At the B3PW91 level, In3Ga3NP4As (P1) (remark: doubtful: it includes the strain energy of another functional's geometry) shows a ΔH_mix relative to In6NP4As (R3) and Ga6NP4As (R3) of -10.91 meV atom⁻¹.